Computed values

Task: estimate the r2SCAN result for intermetallic Ta₁₃Nb₂Tl in P4/nmm, #129.
Answer: crystallographic density Dx 15.30 g/cm^3, energy above the lowest-energy combination of other phases 48 meV/atom, cohesive energy of the solid 7.36 eV per atom and DOS at the Fermi level 1.15 per eV per atom

Task: estimate the r2SCAN result for the (0001) surface plane of vanadium platinum carbide (V₄Pt₂C₃) in P3̄m1, #164.
Answer: r²SCAN adsorption energy E_ads of molecularly adsorbed H₂O -0.30 eV